trimolybdenum silicide [Pm$\bar{3}$n, cubic], Cr$_3$Si-type, (001)[110] shear, other stress components relaxed by RPBE (remark: the same calculation in r2SCAN missed its lab check) -> ideal shear strength (first peak of the true stress) 20.2 GPa
GeTe [R3m], polar rhombohedral structure, in shear on (11-20) along [-1101], other stresses relaxed by RPBE (remark: the same calculation in r2SCAN missed its lab check; the structure may change to another form before the highest stress) -> ideal shear strength (first peak of the true stress) 1.51 GPa
beryllium selenide [F$\bar{4}$3m, cubic], sheared along [11$\bar{2}$] on (111), cell otherwise free to relax by HSE06 on r2SCAN geometries (remark: the same calculation in r2SCAN missed its lab check; another distortion may set in much earlier) -> ideal shear strength (estimated at r2SCAN's peak strain) 9.75 GPa
ruthenium monosilicide [Pm$\bar{3}$m, cubic], sheared along [$\bar{1}$$\bar{1}$1] on (112), cell otherwise free to relax by DFT (PBEsol) (remark: the same calculation in r2SCAN missed its lab check; in r2SCAN an instability sets in before the peak) -> ideal shear strength (first peak of the true stress) 18.5 GPa
gallium nitride [F$\bar{4}$3m, cubic], sheared along [11$\bar{2}$] on (111), cell otherwise free to relax by HSE06 on r2SCAN geometries (remark: the same calculation in r2SCAN missed its lab check; another distortion may set in much earlier) -> ideal shear strength (estimated at r2SCAN's peak strain) 17.9 GPa
tantalum disilicide [P6$_2$22, hexagonal], C40, [0001](11$\bar{2}$0) shear, all other σ$_{ij}$ = 0 by RPBE (remark: the same calculation in r2SCAN missed its lab check) -> ideal shear strength (first peak of the true stress) 20.0 GPa
gallium phosphide [F$\bar{4}$3m, cubic], sheared along [$\bar{1}$$\bar{1}$2] on (111), cell otherwise free to relax by HSE06 on r2SCAN geometries (remark: the same calculation in r2SCAN missed its lab check) -> ideal shear strength (estimated at r2SCAN's peak strain) 14.2 GPa
disilicon dinitride oxide [Cmc2$_1$, orthorhombic], sinoite-type, c < b < a setting, (001)[110] shear, all other stress components relaxed by RPBE (remark: the same calculation in r2SCAN missed its lab check) -> ideal shear strength (first peak of the true stress) 17.9 GPa
indium phosphide [F$\bar{4}$3m, cubic], ordered alloy with germanium at a site fraction x = 1/8 on the indium sublattice, cell formula In$_7$GeP$_8$, SG F$\bar{4}$3m, charge 0, shear plane (111), shear direction [11$\bar{2}$], other σ$_{ij}$ = 0 by RPBE (remark: not checked against measurements; earlier instabilities weren't tested) -> ideal shear strength (first peak of the true stress) 3.67 GPa, engineering shear strain at the peak stress 35 %, change in the ideal shear strength from the pure host's -16.7 %